Computed values

formula	space group	case	theory	result	experiment
La2Y8HgN10	I4/mmm	-	r2SCAN	surface energy weighted by Wulff facet area fractions 0.48 J m⁻²; proportion of the equilibrium particle surface occupied by the dominant facet type 63 %; degree of flatness of the equilibrium particle shape 3.47; crystal elongation from the Wulff construction 1; degree of sphericity of the equilibrium crystal habit 0.68; ΔE_f (5 nm particle) -1.661 eV per atom	-
Nb2CeC3	No. 164	-	PBEsol	V/N 12.5 Å³ per atom	-
KYO2	P63/mmc	-	HSE06	formation energy -2.84 eV per atom	-
γ-tricalcium orthophosphate	-	-	r2SCAN	density 3.48 g/cm³; energy relative to competing phases 15 meV atom⁻¹; cohesion energy 5.87 eV per atom	density 3.47 g/cm³ (tuite); Ca3(PO4)2 (phase not stated): cohesive energy 7278 kJ/mol (298 K, standard enthalpy of atomisation)
CuSm2CsSe4	No. 63	(001) surface	r2SCAN+rVV10	surface formation energy 0.53 J m⁻²	-
Ga6La	No. 63	-	r2SCAN	formation energy -0.42 eV per atom	-
SrTa2O6	Pnma	O vacancy	the study of a defect (r2SCAN, against HSE06's band edges, with one trapped carrier's self-interaction removed)	mid-gap defect formation enthalpy ΔH_f(V_O) under extreme oxygen-poor growth conditions -1.45 eV	-
Be3ZnSe4	No. 6	-	r2SCAN+rVV10	density 4.61 g/cm³; energy relative to competing phases 29 meV atom⁻¹; cohesion energy 3.90 eV per atom	-